First-principles data

[HSE] (110)-oriented CsCl-type AuSc surface, film thickness 9.5 Å (remark: doubtful: it includes the strain energy of another functional's geometry): surface energy per unit area = 1.2 J/m²
[HSE] (010)-oriented AgPt surface [#59], film thickness 4.7 Å (remark: doubtful: it includes the strain energy of another functional's geometry): surface energy per unit area = 1.2 J/m²
[DFT-LDA] (11-20)-oriented ordered Mg0.4Cd0.6Se0.2Te0.8 surface [#160], film thickness 6.8 Å (remark: doubtful: it includes the strain energy of another functional's geometry): surface energy per unit area = 0.4 J/m²
[SOGGA] (100)-oriented H5NiSr2 surface [#107], film thickness 10.3 Å (remark: doubtful: it includes the strain energy of another functional's geometry): surface energy per unit area = 0.8 J/m²
[r²SCAN] (110)-oriented In2PdSc surface [#12], film thickness 9.0 Å: surface energy per unit area = 1.1 J/m²
[SevenNet-l3i5 (machine-learned potential)] ScIrCoSn [F-43m], (110) surface, 8.9 Å film: surface energy per unit area = 1.1 J/m²
[GGA-PBEsol] Sr2Ni2Sn2N [C2/m], (010) surface, 4.2 Å film: surface energy per unit area = 1.0 J/m²
[SevenNet-l3i5 (machine-learned potential)] NaFe2Sb2 [I4/mmm], (100) surface, 6.9 Å film: surface energy per unit area = 0.6 J/m²
[GGA-PBEsol] (010)-oriented MnPt2Zn8 surface [#71], film thickness 7.0 Å (remark: not the ground state): surface energy per unit area = 1.1 J/m²
[DFT-LDA] BaSrAl2 [Cmcm], (110) surface, 8.8 Å film: surface energy per unit area = 0.8 J/m²
[r²SCAN] (001)-oriented monoclinic zinc diarsenide surface, film thickness 3.9 Å: surface energy per unit area = 0.5 J/m²
[DFT-LDA] (11-20)-oriented Cu7Pd2 surface [#162], film thickness 6.8 Å (remark: doubtful: it includes the strain energy of another functional's geometry): surface energy per unit area = 2.2 J/m²
[DFT-LDA] (110)-oriented Al3LaSc2 surface [#123], film thickness 9.8 Å (remark: doubtful: it includes the strain energy of another functional's geometry): surface energy per unit area = 1.3 J/m²
[GGA-PBEsol] (100)-oriented AlGa2Sb3 surface [#36], film thickness 6.5 Å: surface energy per unit area = 0.5 J/m²
[GGA-PBEsol] (100)-oriented bismuth selenide surface [#11], film thickness 21.7 Å: surface energy per unit area = 0.1 J/m²
[HSE] (001)-oriented Bi2Ir surface [#12], film thickness 17.5 Å (remark: doubtful: it includes the strain energy of another functional's geometry): surface energy per unit area = 0.5 J/m²